First-principles data

At the r2SCAN meta-GGA level, hexagonal LaAg2Zn3 in P6/mmm shows a mean atomic volume of 19.2 Å^3/atom.